Calculated properties

Formula; Symmetry; System; Method; Remark; Result
Pca2₁ ZrO2; -; (101)-oriented film, ε = +2% (biaxial), monodomain, x1 along the long cell axis, x3 along P referenced to fluorite; LDA; not checked against measurements; "piezoelectric tensor element e33 -1.68 C/m²; piezoelectric tensor element e31 -1.71 C/m²; piezoelectric tensor element e32 -1.61 C/m²; piezoelectric tensor element e15 -0.22 C/m²; piezoelectric tensor element e24 0.87 C/m²"
diamond-cubic Ge; Fd-3m; interstitial F next to interstitial H, at the measured lattice, charge 0, C3v symmetry, local vibrational mode: the highest of 3, mainly a stretch of Ge-H; PBEsol; "the structure may be metastable in r2SCAN; rough, as the stretch pulls hard on its neighbours"; harmonic frequency calculated in the 64-atom host supercell with one k-point 1991 1/cm
TaF2* + H* → TaF* + HF* on Al-terminated Al3Ta(110); -; -; rev-vdW-DF2; "this method missed its lab check; the saddle is only one stage's, and another may be higher; DFT didn't follow the whole path"; barrier height from the separately adsorbed reactants 1.82 eV
ferroelectric o-phase (Pca21) Hf0.5Zr0.5O2 (001) layer between two grounded N-terminated TaN (111) contacts; -; 8 cation planes thick, ordered alloy, rock-salt TaN strained to fit the film, abrupt single-domain model, polarization counted from cubic fluorite, polarity named as it started, at the interface that the polarization points toward; r2SCAN+rVV10; "not checked against measurements; the film didn't stay uniform, so its phase and any polarization are only the starting ones; an electrode reconstructed; the film reconstructed here"; "Hf(film)–N(electrode) contacts per unit interface area 8.8 per nm²; minimum distance between Hf in the film and N in the electrode 2.18 Å; mean contact distance between the film's hafnium and the electrode's nitrogen atoms 2.45 Å; Zr(film)–Ta(electrode) contacts per unit interface area 12.6 per nm²; minimum distance between Zr in the film and Ta in the electrode 2.98 Å; mean contact distance between the film's zirconium and the electrode's tantalum atoms 3.53 Å"
gaseous YI2(OH)⁺; -; doublet, rearranged, cation of: hydroxodiiodoyttrium; ωB97X-D3(BJ); -; "zero point energy (ZPE) 0.388 eV; lowest harmonic vibrational wavenumber 69 1/cm; highest harmonic frequency 3927 1/cm"
gas-phase reaction IrCp(CO)2 + NH3 → Ir(NH2)(CO)2 + CpH; -; -; transition-state theory on ωB97M-V//PBE0-D3(BJ); "not checked against measurements; the saddle lies below the separated products; the barrier from the reactants' complex may be much higher"; "base-10 logarithm of the per-molecule reaction rate in s⁻¹ at 200 °C and p(co-reactant) = 100 Pa -12.5; base-10 logarithm of the per-molecule reaction rate in s⁻¹ at 300 °C and p(co-reactant) = 100 Pa -9.9; base-10 logarithm of the per-molecule reaction rate in s⁻¹ at 400 °C and p(co-reactant) = 100 Pa -8.1"
reaction Ru(EtCp)(dmpd)* → Ru(CH3C(CH)CHC(CH2)CH3)(EtCp)* + H* on Ru(0001) precovered with 7.5 NH per nm²; -; 1.59 nm² cell, dmpd: 2,4-dimethylpentadienyl; r2SCAN+rVV10//rev-vdW-DF2; "the same calculation in rev-vdW-DF2 missed its lab check on clean surfaces' barriers; any barrier to entering the layer is left out"; transition-state energy referenced to the vapor-phase reactant -0.63 eV
W(110) with a terrace Cl coverage of 5.3 nm⁻²; -; etch step *WO2 + *Cl → WO2Cl(g) (the W is an adatom, and takes Cl from the terrace), 1.13 nm^2 surface supercell; RPBE//r2SCAN+rVV10; "not checked against measurements; the open-shell product is less sure"; "ΔE_rxn (to separated products) 3.32 eV; E_des of the gaseous product 3.32 eV; desorption energy of the gaseous product from its lowest adsorbed form found 3.79 eV"
amorphous In-Ga oxide (In:Ga = 3:1); -; "Ga atom (neighbours O at 1.80, 1.85 and 1.87 Å; H at 1.61 Å; nearest metal In at 3.02 Å; 1.61 Å from the defect) at an O vacancy holding two H (charge 0; as two H on metals; the missing O was bonded to 1 In and 2 Ga; nearest metals Ga at 1.8 Å, In at 2.2 Å, Ga at 2.5 Å, Ga at 2.9 Å and Ga at 3.5 Å)"; LAK ΔSCF on r2SCAN geometries; "not checked against measurements; a learned potential made the glass"; Ga 2p chemical shift in binding energy, referenced to the average of all Ga sites in the defect-free film 0.04 eV
solid Zn(ptac)2(CH4O)2 (CH4O has SMILES CO); -; P-1 phase, molecular solid, 1 formula unit in each primitive cell; rev-vdW-DF2; -; "mean Zn–O bond distance 2.100 Å; smallest intermolecular O–H separation 1.80 Å; smallest intermolecular C–H separation 2.75 Å; shortest intermolecular O···O distance 2.79 Å; smallest intermolecular Zn–O separation 4.09 Å"
sphalerite ZnSe; -; interstitial Cr; r2SCAN; -; "Q_Bader(Cr), q = +2 1.09 e; Q_Bader(Cr), q = +1 0.79 e"
alpha-quartz SiO2; P3221; C on O's site next to interstitial Cu, charge 0, spin 1/2, about C1 symmetry, nucleus: O with 2 Si at 1.60 to 1.65 Å, 2.79 Å from the atom with the most spin; r2SCAN on HSE06 geometries; -; "e²qQ/h for ¹⁷O -5.10 MHz; Voronoi spin population of the atom 0.011 electrons"
amorphous In-Ga-Zn oxide (In:Ga:Zn = 2:1:3); -; "Ga atom (bonded to 5 O; to 4 O without the defect; 2.68 Å from the defect) at an O vacancy (charge +2; the missing O was bonded to 1 In, 1 Ga and 2 Zn; nearest metals Zn at 1.8 Å, In at 2.1 Å, Zn at 2.5 Å, Ga at 2.7 Å and Zn at 3.1 Å)"; r2SCAN; "not checked against measurements; a learned potential made the glass; includes a lasting rearrangement of the glass; without the cell's charged background, about 0.2 eV higher per unit of positive charge; with the core hole its sign may differ"; "ΔEB(Ga 1s, initial state) with respect to the pristine-film Ga average 0.30 eV; initial-state Ga 1s core-level binding energy shift relative to the same atom in the defect-free structure 0.17 eV"
gas-phase oxidative addition of N2H4 to RhCl(CO) to form Rh(NH2)2Cl(CO); -; -; ωB97X-D3(BJ); -; "N–N distance of the broken bond in the product 3.59 Å; bond order (Mayer) of the cleaved nitrogen–nitrogen bond in the reaction product 0.20; distance between the newly bonded Rh and N atoms in the product 1.86 Å; Mayer bond index for the Rh-N bond formed in the product 1.19; Hirshfeld charge on Rh in the product 0.42 e"
the gas-phase ion-pair formation e⁻ + Mg(OAc)2 → Mg(OAc)⁺ + OAc⁻ + e⁻; -; -; PBE0-D3(BJ)//ωB97X-D3(BJ); not checked against measurements; thermochemical threshold Eth(0 K) 9.09 eV
a-InGaZnO4 obtained at a quenching rate of 3 K ps⁻¹; -; "In atom (bonded to 5 O; 3.74 Å from the defect) at an O vacancy holding one H (charge +1; as H on metal; the missing O was bonded to 1 Ga and 3 Zn; nearest metals Ga at 1.8 Å, Zn at 1.9 Å, Zn at 2.9 Å, Zn at 3.1 Å and Ga at 3.3 Å)"; HSE06 on r2SCAN geometries; "such values missed their lab check, which had only other elements; a learned potential made the glass; includes a lasting rearrangement of the glass"; ¹¹⁵In C_Q 240 MHz
MoSi2; -; [3-31]-oriented step edge on the (110) face, C11b structure, unreconstructed, one layer high, from the vicinal (3 2 -3) surface with terraces 5.6 Å wide; PBEsol; -; "reduction in step energy per period due to relaxation 257 meV; number of missing neighbors within 3.13 Å per step period, in excess of those of the terraces 6; periodicity L along the step direction 7.82 Å; step height h 2.26 Å"
the aqueous equilibrium [Zr(OH)4(H2O)2] + NH3 ⇌ [Zr(NH3)(OH)4(H2O)] + H2O; -; -; r2SCAN-D4/SMD//B3LYP-D4 with no outer waters; not checked against measurements, and ωB97M-V/SMD's mean absolute error on binding constants is 8.1 log units; logarithm of the equilibrium constant (log_10 K) at 25 °C 2.4
beta-Si3N4; -; Mg on the Si site adjacent to antisite Si on the N sublattice, charge state +1, Cs symmetry; PBEsol at r2SCAN's lattice; -; minimum Si-N bond distance at the defect site 1.901 Å
α-WP2; -; crystal structure from r²SCAN, cell edges b, c, a in order of increasing length; r2SCAN + Boltzmann transport with a constant mean free path; "this method missed its lab check; a component's sign depends on the scattering that is assumed; the bands' parts of the mean Hall coefficient nearly cancel, so unequal scattering could change even its sign; so anisotropic that a polycrystal's value can lie far from the mean"; orientation-averaged normal Hall coefficient at 295 K (low field, negative for n-type conduction) -3.56 ×10⁻¹⁰ m³/C
the gas-phase dissociative electron attachment e⁻ + HfCp2(NH2)2 → HfCp(NH2)2 + Cp⁻; -; -; PBE0-D3(BJ)//ωB97X-D3(BJ); not checked against measurements; thermochemical threshold Eth(0 K) 2.11 eV
Ru2Al3; I4/mmm; interstitial Ru, in an open site, not as a dumbbell, lowest such form found; r2SCAN + dilute-defect thermodynamics; "not checked against measurements; uses lower magnetic states in which it wasn't relaxed"; "apparent defect formation energy at 300 °C, stoichiometric composition 6.39 eV; effective formation energy at 300 °C with 0.2 at.% excess Al 7.50 eV; effective formation energy at 300 °C with 0.2 at.% excess Ru 5.28 eV"
gaseous Ni(CO)3(NH3)⁺; -; doublet, cation of: amminetricarbonylnickel; ωB97X-D3(BJ); -; "Hirshfeld spin pop. per CO ligand (max) 0.03; Hirshfeld spin on the ammonia ligand 0.03"
In-Ga-Zn oxide (amorphous, 1:3:2 metal atomic ratio); -; "O atom (bonded to 2 In and 2 Ga; 3.92 Å from the defect) at an O vacancy (charge 0; the missing O was bonded to 1 In, 1 Ga and 1 Zn; nearest metals Zn at 1.5 Å, Ga at 1.6 Å, In at 2.5 Å, Ga at 3.1 Å and Ga at 3.1 Å)"; LAK on r2SCAN geometries; "such values missed their lab check; a learned potential made the glass; the sign means little, as η is near 1"; C_Q (e²qQ/h) of ¹⁷O 3.23 MHz
antifluorite Ir2P; -; -; r2SCAN+rVV10//rev-vdW-DF2; not checked against measurements; "ΔGf at T = 200 °C (harmonic, reference states: solid Ir, black P) -0.455 eV atom⁻¹; ΔGf at T = 300 °C (harmonic, reference states: solid Ir, black P) -0.454 eV atom⁻¹; ΔGf at T = 400 °C (harmonic, reference states: solid Ir, black P) -0.453 eV atom⁻¹"
interstitial H in amorphous In-Ga oxide (In:Ga = 1:1); -; charge +1, as a hydroxyl whose O is bonded to Ga at 1.88 Å, In at 2.12 Å, with the next O 1.69 Å from H; r2SCAN; "a learned potential made the glass; this method's wavenumbers just missed their lab check"; "harmonic O–H stretch wavenumber 3109 1/cm; O–H distance 0.994 Å; H Bader charge 0.63 e"
hexagonal Re2C; P63/mmc, No. 194; -; LAK; not checked against measurements; "a-axis ρ₀λ figure of merit in the constant-mean-free-path approximation 16.2 ×10⁻¹⁶ Ω m²; (ρ₀λ)_c, constant mean free path 6.87 ×10⁻¹⁶ Ω m²; (ρ₀λ)_avg, average over transport directions, constant mean free path 11.2 ×10⁻¹⁶ Ω m²"
gaseous Ni(O2CH)2; -; name: bis(formato)nickel; ωB97M-V//ωB97X-D3(BJ); a ground state's spin is unsure; multiplicity of the most stable spin state 3
orthorhombic Si2N2O; Cmc21, No. 36; Fe on the Si site, charge +1, spin 3/2, about C1 symmetry, nucleus: N with 2 Si at 1.74 to 1.76 Å and 1 Fe at 1.80 Å, 1.8 Å from the atom with the most spin; HSE06; the ground state is unsure; "a_iso(¹⁴N) -1.03 MHz; axial part b of the ¹⁴N hyperfine interaction (A∥ = a_iso + 2b) 3.08 MHz; Voronoi spin population of the atom 0.041 electrons; s-orbital spin population in the atom's PAW sphere -0.002 electrons; site-projected net spin of p character (PAW sphere) 0.012 electrons"
clean Ir(111) surface; -; "surface Ir atom (bonded to 9 Ir, and to Ta of the adsorbate; 0.1 Å above the adsorbate-free surface's top heavy atom) beside intact adsorbed Ta(NMe2)5, adsorbed at an areal density of 0.98/nm²"; r2SCAN+rVV10; partly dissociated, with a bond stretched by over 18%; "d_min(Ir–Ir) 2.68 Å; largest bonded Ir–Ir distance 2.82 Å; Ir(surface)-Ta(adsorbate) bond distance 2.71 Å"
gaseous Zr(OMe)4(C2H4); -; -; PBE0-D3(BJ); -; "electric dipole moment 0.52 D; E_HOMO -7.44 eV; calculated HOMO–LUMO gap 7.20 eV; ZPE 569.9 kJ/mol; molar entropy under standard conditions of pressure, 298 K 637 J/(mol K); harmonic wavenumber of the most intense infrared absorption 1216 1/cm"
gas-phase dissociation triaz⁻ → (CH3)2CHNNNC(CH3)2 + H⁻; -; parent molecule: the neutral radical of the 1,3-diisopropyltriazenido ligand; ωB97M-V//ωB97X-D3(BJ); not checked against measurements; dissociation energy (T = 0 K) 2.56 eV